Simulation summary

With GGA-PBEsol, we obtain for CrNi3 [P4/mmm] a density of states within about 0.4 eV of the Fermi energy of 1.488 states/eV per atom.
With GGA-PBEsol, we obtain for tetragonal FeMnTa8P2 [P422] ((1,1) superlattice) a density of states within about 0.4 eV of the Fermi energy of 0.885 states/eV per atom, a degree of spin polarisation around E_F of -4.15 % and a largest single-site spin moment (m_max) of 0.622 μB.
With HSE06+D3(BJ), we obtain for TaNbS4 [P-3m1] (1 + 1 superlattice) a density of states within about 0.4 eV of the Fermi energy of 0.383 states/eV per atom, a polycrystalline shear modulus in the Voigt-Reuss-Hill approximation of 49.63 GPa, an E_Hill of 116.7 GPa, a second-order elastic constant C11 of 202.5 GPa, a second-order elastic constant C12 of 33.27 GPa and a second-order elastic constant C13 of 12.88 GPa.
With mBEEF, we obtain for A15 trichromium silicide a density of states within about 0.4 eV of the Fermi energy of 0.636 states/eV per atom.
With LDA, we obtain for tetragonal dichromium boride a density of states within about 0.4 eV of the Fermi energy of 0.842 states/eV per atom.
With GGA-PBEsol, we obtain for monoclinic Zn2IrRuMg2 [Cm] ((2,2) superlattice) a density of states within about 0.4 eV of the Fermi energy of 0.562 states/eV per atom, a degree of spin polarisation around E_F of -10.59 % and a largest single-site spin moment (m_max) of 0.487 μB.
With r²SCAN, we obtain for CrFePt2 [Pmm2] (remark: not the ground state) a density of states within about 0.4 eV of the Fermi energy of 0.771 states/eV per atom, a degree of spin polarisation around E_F of 6.96 % and a largest single-site spin moment (m_max) of 3.435 μB.
Calculations on 1T-TaSe2 [P-3m1] with MS2 yield a density of states within about 0.4 eV of the Fermi energy of 0.477 states/eV per atom.
Calculations on TiTaCu [P4/nmm] with GGA-PBEsol yield a density of states within about 0.4 eV of the Fermi energy of 0.888 states/eV per atom.
With r2SCAN+rVV10, we obtain for PdPtAuZn [P4/mmm] (2 + 2 superlattice) a density of states within about 0.4 eV of the Fermi energy of 0.590 states/eV per atom.
Calculations on γ-titanium aluminide [P4/mmm] with BLYP yield a density of states within about 0.4 eV of the Fermi energy of 0.931 states/eV per atom, a polycrystalline shear modulus in the Voigt-Reuss-Hill approximation of 59.64 GPa, an E_Hill of 150.0 GPa, a second-order elastic constant C11 of 172.4 GPa, a second-order elastic constant C12 of 62.24 GPa and a second-order elastic constant C13 of 75.79 GPa. In experiments on TiAl (L1_0 (gamma), P4/mmm), the Young's modulus is 174.1 GPa (polycrystal, 298 K, single-phase, composition off-stoichiometric, electropolished, tensile test). In experiments on TiAl (γ, P4/mmm), the shear modulus is 70.1 GPa.
Calculations on rhombohedral Ni3Cu3C2 [R32] ((1,1) superlattice) with GGA-PBEsol (remark: doubtful: the average over energy may be far from the value at the Fermi level itself, and can even change the other way) yield a density of states within about 0.4 eV of the Fermi energy of 0.360 states/eV per atom.